Computed values

compound	symmetry	system	theory	remark	result
Nb4Te5S3	Cm	-	rSCAN	-	density of states within about 0.4 eV of the Fermi level 0.533 states/eV per atom
Sc2C	Fd-3m	-	DFT-r2SCAN	-	density of states within about 0.4 eV of the Fermi level 0.641 states/eV per atom; shear modulus (Hill average) 56.65 GPa; Young's modulus (Hill average) 140.2 GPa; elastic constant C11 139.2 GPa; elastic constant C12 63.97 GPa; elastic constant C44 74.53 GPa
W2NbMo	P-1	-	DFT-PBEsol	-	density of states within about 0.4 eV of the Fermi level 0.452 states/eV per atom; shear modulus (Hill average) 125.3 GPa; Young's modulus (Hill average) 326.6 GPa; highest zone-centre vibration of the computed cell 271.5 cm⁻¹; energy of mixing from WMo and WNb in the P21/m structure -43.82 meV/atom; Poisson's ratio (Hill average) 0.303
La3Y3Zn3Mg2Al	Imm2	-	TM	-	density of states within about 0.4 eV of the Fermi level 0.923 states/eV per atom
Ge2STe3	Cm	-	rev-vdW-DF2	-	density of states within about 0.4 eV of the Fermi level 0.394 states/eV per atom; highest zone-centre vibration of the computed cell 341.8 cm⁻¹
Ta5Rh	P4/mmm	-	r2SCAN+rVV10	-	density of states within about 0.4 eV of the Fermi level 0.779 states/eV per atom
Mo3ZrSe8	P-3m1	fixed Hf3ZrSe8 cell	DFT (LDA)	-	density of states within about 0.4 eV of the Fermi level 0.848 states/eV per atom; largest spin moment on one atom 0.000 μB
TiPdZn2	Imm2	-	DFT-r2SCAN	-	density of states within about 0.4 eV of the Fermi level 0.463 states/eV per atom
YNi3Al4	Im-3m	-	DFT-PBEsol	-	density of states within about 0.4 eV of the Fermi level 0.956 states/eV per atom; highest zone-centre vibration of the computed cell 434.8 cm⁻¹
Zr4FeNi	I422	-	DFT-PBEsol	-	density of states within about 0.4 eV of the Fermi level 1.203 states/eV per atom; highest zone-centre vibration of the computed cell 216.3 cm⁻¹; energy of mixing from Zr2Ni and Zr2Fe in the I4/mcm structure 13.84 meV/atom
Sc3Ru2Ga	P4/mmm	-	HSE12s	-	density of states within about 0.4 eV of the Fermi level 0.374 states/eV per atom
LaGa	P21/m	-	DFT-HSE06	-	density of states within about 0.4 eV of the Fermi level 0.709 states/eV per atom
Hf3Rh6Zn2Ga	Immm	P = 15 GPa	TM	-	density of states within about 0.4 eV of the Fermi level 0.405 states/eV per atom
PtCu5	P2/m	-	r2SCAN+rVV10	-	density of states within about 0.4 eV of the Fermi level 0.304 states/eV per atom
V5MoNi2	P-4m2	-	OFR2	-	density of states within about 0.4 eV of the Fermi level 1.295 states/eV per atom
spinel MgTi2O4	-	(110) in-plane biaxial strain of +2%	GFN1-xTB (tight binding)	-	density of states within about 0.4 eV of the Fermi level 1.148 states/eV per atom; energy relative to the unstrained cell 4.572 meV/atom; mean in-plane stress, positive in tension 3.677 GPa
RuMoSi4C6	P3m1	-	DFT (LDA)	-	density of states within about 0.4 eV of the Fermi level 0.288 states/eV per atom
Sc6NiRu2Ir3	C2/m	-	DFT-PBEsol	doubtful: it relaxed to a cell whose proportions differ from the given one's by over 8%	density of states within about 0.4 eV of the Fermi level 0.348 states/eV per atom; shear modulus (Hill average) 77.63 GPa; Young's modulus (Hill average) 201.3 GPa; highest zone-centre vibration of the computed cell 296.2 cm⁻¹; energy of mixing from Sc2RuIr and Sc2NiIr in the P4/mmm structure -19.96 meV/atom; Poisson's ratio (Hill average) 0.297
Zr4Ti2AgIn	Pm	-	DFT-r2SCAN	-	density of states within about 0.4 eV of the Fermi level 1.007 states/eV per atom; highest zone-centre vibration of the computed cell 271.6 cm⁻¹; energy of mixing from Zr6AgIn and Ti6AgIn in the Pm-3 structure 30.10 meV/atom
NbTaCN	P31m	-	DFT (LDA)	-	density of states within about 0.4 eV of the Fermi level 0.393 states/eV per atom
FeGe	Pm-3m	-	vdW-DF2	-	density of states within about 0.4 eV of the Fermi level 0.712 states/eV per atom; highest zone-centre vibration of the computed cell 236.7 cm⁻¹
Ca2ZnCd3Ga2Al2	C2	-	DFT-r2SCAN	-	density of states within about 0.4 eV of the Fermi level 0.329 states/eV per atom; highest zone-centre vibration of the computed cell 262.8 cm⁻¹; energy of mixing from CaZn2GaAl and CaCd2GaAl in the Imm2 structure 5.887 meV/atom
Sc3Co6In2Ga	C2/m	-	DFT-PBEsol	-	density of states within about 0.4 eV of the Fermi level 0.480 states/eV per atom; shear modulus (Hill average) 71.86 GPa; Young's modulus (Hill average) 186.0 GPa; Poisson's ratio (Hill average) 0.294; longitudinal speed of sound in a polycrystal 5.587 km/s; transverse speed of sound in a polycrystal 3.016 km/s
ZrMoCN	P31m	-	TASK	-	density of states within about 0.4 eV of the Fermi level 0.419 states/eV per atom